Computed values

We ran a mean-field microkinetic model on RPBE//rev-vdW-DF2 (worse than guessing on published processes) on thermal ALD of ZrSi<sub>2</sub> from the precursor ZrCl<sub>4</sub> and the co-reactant SiH<sub>3</sub>N(CH<sub>3</sub>)<sub>2</sub> on Si-terminated ZrSi<sub>2</sub>(021) (axes c < a < b) (doses: 10 Pa for 2 s then 100 Pa for 10 s, with 5 s purges) (remark: this model missed its lab check; some by-products' volatility is assumed; saturation is unsure, as dense layers rebuild the surface; no growth of ZrSi2; that may be false, as this functional puts deposition too far uphill) and found that its net Si growth per cycle (400 °C) is 0.00 atoms/nm² and its net Zr growth per cycle (400 °C) is 0.00 atoms/nm².
We ran a mean-field microkinetic model on optB88-vdW//rev-vdW-DF2 (worse than guessing on published processes) on thermal ALD of TiSi<sub>2</sub> on Si/Ti-terminated C54-TiSi<sub>2</sub>(131) (axes a < b < c) from TiBr<sub>4</sub>, then SiH<sub>3</sub>CH<sub>3</sub> (doses: 10 Pa for 2 s then 100 Pa for 10 s, with 5 s purges) (remark: this model missed its lab check; saturation is unsure, as dense layers rebuild the surface; no growth of TiSi2, with solid C favoured; that may be false, as this functional puts deposition too far uphill; not yet steady) and found that its net Si growth per cycle (300 °C) is 0.00 atoms/nm² and its net Ti growth per cycle (300 °C) is 0.00 atoms/nm².
We ran a mean-field microkinetic model on optB88-vdW//rev-vdW-DF2 (worse than guessing on published processes) on Ti<sub>5</sub>Si<sub>3</sub> grown by thermal ALD on Si/Ti-terminated Ti<sub>5</sub>Si<sub>3</sub>(0001) with a Ti(N(CH<sub>3</sub>)<sub>2</sub>)4 → Si<sub>2</sub>Cl<sub>6</sub> → H<sub>2</sub> cycle (doses: 10 Pa for 2 s then 100 Pa for 10 s then 100 Pa for 10 s, with 5 s purges) (remark: this model missed its lab check; the model has no sink for the precursor's carbon, so any that stays limits growth; some by-products' volatility is assumed; no growth of Ti5Si3, with solid TiN favoured; that may be false, as this functional puts deposition too far uphill) and found that its net Si growth per cycle (100 °C) is 0.00 atoms/nm² and its net Ti growth per cycle (100 °C) is 0.00 atoms/nm².
We ran a mean-field microkinetic model on r²SCAN+rVV10//rev-vdW-DF2 (worse than guessing on published processes) on thermal AB-cycle ALD of MoSi<sub>2</sub> (A = MoF<sub>6</sub>, B = Si<sub>3</sub>H<sub>8</sub>) on Si-terminated tetragonal MoSi<sub>2</sub>(112) (doses: 10 Pa for 2 s then 100 Pa for 10 s, with 5 s purges) (remark: this model missed its lab check; some by-products' volatility is assumed; saturation is unsure, as dense layers rebuild the surface; self-limited growth, off the film's composition) and found that its net Si growth per cycle (200 °C) is 0.044 atoms/nm².
When TaSi<sub>2</sub> deposition on Si-terminated TaSi<sub>2</sub>(10-12) by thermal ALD with alternating exposures to Ta((CH<sub>3</sub>)<sub>3</sub>CN)(N(CH<sub>3</sub>)<sub>2</sub>)3 (first) and SiH<sub>2</sub>Cl<sub>2</sub> (doses: 10 Pa for 2 s then 100 Pa for 10 s, with 5 s purges) is calculated with a mean-field microkinetic model on r²SCAN+rVV10//rev-vdW-DF2 (worse than guessing on published processes) (remark: this model missed its lab check; growth from the precursor alone may be false; the model has no sink for the precursor's carbon, so any that stays limits growth; some by-products' volatility is assumed; saturation is unsure, as dense layers rebuild the surface; no growth of TaSi2, with solid Si3N4 favoured; that may be false, as this functional puts deposition too far uphill), the net Si growth per cycle (200 °C) is 0.0070 atoms/nm², the net Ta growth per cycle (200 °C) is 0.00 atoms/nm², the net Si growth per cycle (400 °C) is 0.017 atoms/nm² and the net Ta growth per cycle (400 °C) is 0.0087 atoms/nm².